First-principles data

UBi₂O₆ in P3̄m1, #164, (112̄0) surface, 3.9 Å film
functional: DFT (r2SCAN)
surface energy: 0.3 J/m²